Simulation summary

amorphous InGaZnO4 (cooled at 270 K/ps), In atom (with a share of the trapped electrons; neighbours O at 2.08, 2.11 and 2.21 Å; nearest metal Ga at 2.74 Å; 1.24 Å from the defect) at an O vacancy (charge 0; the missing O was bonded to 1 In, 2 Ga and 1 Zn; nearest metals In at 1.2 Å, Ga at 1.7 Å, Ga at 2.3 Å, Zn at 2.6 Å and In at 3.6 Å); LAK on r2SCAN geometries (remark: such values missed their lab check, which had only other elements; a learned potential made the glass); ¹¹⁵In nuclear quadrupole coupling constant (C_Q) 316 MHz; quadrupole asymmetry parameter η 0.49